Formula  Space group  Case  Theory  Average distance from each atom to its closest neighbor [angstrom]  Distance between the top and bottom atomic planes of the slab [angstrom]  Minimum interatomic distance [angstrom]
zinc cadmium mercury telluride Zn2CdHg3Te6  Cm  (010) surface plane, 13.4 Å thick film  r2SCAN meta-GGA  2.696  11.94  2.579
Sr4PdPb intermetallic  Pmn21  (100) surface plane, 8.0 Å thick film  DFT (PBE)  3.083  6.012  2.837